Simulation summary

1. rhombohedral TiV₇ intermetallic in R3̄m, neutral vanadium-site vacancy (next to 1 Ti and 7 V), cell size N_atoms = 32: HSE06 near-Fermi-level density of states (DOS, window half-width ≈ 0.4 eV) 1.052 states/eV per atom
2. Ba2SnO4 in Ama2: SevenNet-0 (machine-learned potential) Hill shear modulus 20.27 GPa, Young's modulus (Voigt–Reuss–Hill average) 53.64 GPa, highest Γ-point phonon frequency of the simulation cell 618.5 cm-1, Poisson's ratio (Voigt–Reuss–Hill average) 0.323, polycrystalline longitudinal elastic wave velocity vl 3.814 km s⁻¹, transverse sound velocity vt of the polycrystalline aggregate 1.950 km s⁻¹
3. tetragonal V₄WRu intermetallic in P4/mmm, (110)-oriented surface, 8.4 Å thick: PBEsol near-Fermi-level density of states (DOS, window half-width ≈ 0.2 eV) 1.020 states/eV per atom
4. tetragonal Sc₂Cu₂In intermetallic in P4/mbm, (100)-oriented surface, 7.1 Å thick: PET-OMAD-S (machine-learned potential) γ_surf 1.5 J m⁻²
5. tetragonal CsO₂, neutral N interstitial defect, 24-atom cell, Cs-rich growth conditions: LDA (remark: doubtful: it includes the strain energy of another functional's geometry) formation enthalpy -1.7 eV
6. Hf3TaRu2 in P4/mmm, neutral Hf vacancy (8-fold site), 24-atom cell, from the pure elements: PBEsol formation enthalpy 4.6 eV
7. KRbCoF6 in F-43m: PBEsol near-Fermi-level density of states (DOS, window half-width ≈ 0.4 eV) 0.476 states/eV per atom, DOS spin polarization near EF -94.45 %, maximum site-projected spin moment 0.801 μ_B
8. tetragonal Ga₄SiGeTe₂ in I4̄: PBEsol mean atomic volume 26 Å^3/atom
9. monoclinic manganese nitride Mn₆N in C2/m, neutral N interstitial, 28-atom cell, Mn-rich growth conditions: PBEsol formation enthalpy 0.7 eV
10. La3In2Ga2 in C2/m, (010) surface, 10.4 Å film: r2SCAN work function Φ 3.0 eV
11. orthorhombic nickel cobalt oxide NiCo₂O₄ in Imma, Zn incorporated on the Co sublattice (6-fold site), 1/8 substitution: r2SCAN (remark: doubtful: the cells may differ in a second way, such as a distortion that only some of them made, so their differences needn't come from the stated change) unit cell dimension a 5.762 Å, lattice parameter b 5.774 Å, cell parameter along the c axis 8.064 Å, per-atom volume change ΔV/V0 0.922 %
12. cubic TaMoFe₄ intermetallic in F4̄3m, Re incorporated on the Mo sublattice, 1/4 substitution: r2SCAN near-Fermi-level density of states (DOS, window half-width ≈ 0.4 eV) 0.769 states/eV per atom, DOS spin polarization near EF 9.06 %, total magnetization of the cell 39.87 μ_B, maximum site-projected spin moment 2.510 μ_B
13. monoclinic uranium copper oxide UCuO₄ (010) surface in P2₁/c, 9.9 Å thick: LDA computed band gap Eg 0.0 eV
14. ScCr6Ge6 in P6/mmm, (10-11) surface, 7.6 Å film: r²SCAN+rVV10 (remark: doubtful) computed band gap Eg 0.0 eV
15. trigonal barium cobalt fluoride BaCo₂F₆ (112̄0) surface in P3̄1m, 5.3 Å thick: HISS (remark: doubtful: it includes the strain energy of another functional's geometry) γ_surf 0.5 J m⁻²
16. tetragonal BaIrPtGa₂ intermetallic in P4/nmm, (100)-oriented surface, 10.9 Å thick: optB88-vdW (remark: doubtful: it includes the strain energy of another functional's geometry) γ_surf 1.2 J m⁻²
17. hexagonal magnesium copper antimonide MgCuSb (101̄0) surface in P6₃mc, 7.5 Å thick: r2SCAN near-Fermi-level density of states (DOS, window half-width ≈ 0.2 eV) 0.182 states/eV per atom
18. trigonal Li₂ZrF₆ (101̄1) surface, 6.3 Å thick: r2SCAN electron affinity (EA) 2.9 eV
19. cubic MgTaIrZn intermetallic in F4̄3m, Cu incorporated on the Ir sublattice, 1/8 substitution: HSE06 (remark: doubtful: it includes the strain energy of another functional's geometry) substitutional energy 2.9 eV
20. monoclinic RuCo₂Ni₂Al₅ intermetallic in Cm, Rh incorporated on the Co sublattice (14-fold site), 1/6 substitution: r2SCAN (remark: doubtful: it includes the strain energy of another functional's geometry) substitutional energy -1.2 eV
21. tetragonal MgCu₂GeSe₄ (100) surface in I4̄2m, 8.6 Å thick: r2SCAN electron affinity (EA) 4.6 eV
22. trigonal Cs₃F₂Cl (101̄0) surface in P3̄m1, 11.4 Å thick: PET-MAD-S 1.6 (machine-learned potential) γ_surf 0.4 J m⁻²
23. orthorhombic scandium cobalt hydride ScCoH₃ in Cmcm, neutral H-site vacancy (4-fold site), cell size N_atoms = 40: HSE06 near-Fermi-level density of states (DOS, window half-width ≈ 0.4 eV) 0.113 states/eV per atom
24. monoclinic hafnium zirconium gallium silicide Hf₃ZrGaSi in C2: r²SCAN+SOC near-Fermi-level density of states (DOS, window half-width ≈ 0.4 eV) 0.713 states/eV per atom, mixing enthalpy with respect to I422 Zr₄GaSi and I422 Hf₄GaSi 3.336 meV atom⁻¹
25. trigonal niobium vanadium sulfide NbV₂S₆ in P3̄1m: TM net magnetic moment μ 0.3 μB per atom
26. triclinic indium telluride In₂Te₃ in P1, sheet, 1L: LDA valence band maximum below the vacuum level 5.2 eV
27. monoclinic EuSeS in Cm: PBEsol near-Fermi-level density of states (DOS, window half-width ≈ 0.4 eV) 1.586 states/eV per atom, DOS spin polarization near EF 90.48 %, maximum site-projected spin moment 6.271 μ_B, mixing enthalpy with respect to Immm EuSe₂ and Immm EuS₂ 14.73 meV atom⁻¹
28. ZrGaAl2 in I4/mmm: HSE06 near-Fermi-level density of states (DOS, window half-width ≈ 0.4 eV) 0.257 states/eV per atom
29. rhombohedral cobalt zinc germanide Co₃Zn₂Ge₂ (0001) surface in R3̄m, 6.4 Å thick: r2SCAN near-Fermi-level density of states (DOS, window half-width ≈ 0.2 eV) 0.509 states/eV per atom
30. HgZn2SSe2 in Cm, (010) surface, 8.0 Å film: r²SCAN+D4+SOC (remark: doubtful: it includes the strain energy of another functional's geometry) γ_surf 0.4 J m⁻²
31. tetragonal Sr₈Pd₅Au intermetallic in I4̄, K incorporated on the Sr sublattice (next to 1 Au and 2 Pd), 1/16 substitution: r2SCAN near-Fermi-level density of states (DOS, window half-width ≈ 0.4 eV) 0.435 states/eV per atom
32. Al7P2As5 in I-4m2, neutral P interstitial, 70-atom cell, from the pure elements: HSE06 formation enthalpy 3.1 eV